Calculated properties

According to DFT-PBEsol, monoclinic CaMg3Se4 (Cm) has a v_t (polycrystal) of 1.524 km s⁻¹ and an elastic-constant Debye temperature T_D of 169.3 K.
According to GW (G0W0 from r2SCAN), BaCu2HfS4 (I222) (+2.4% uniaxial strain along [100]) has a calculated direct gap E_g,dir of 2.412 eV.
According to r2SCAN+rVV10, Sn3S2Se4 (P-3m1) (+4.5% biaxial strain in the (0001) plane) has an atomic volume of 26.2 Å³ per atom.
According to PET-OMat-S (machine-learned potential), Mo6PtGa (Pm-3) has a compression modulus of 222 GPa.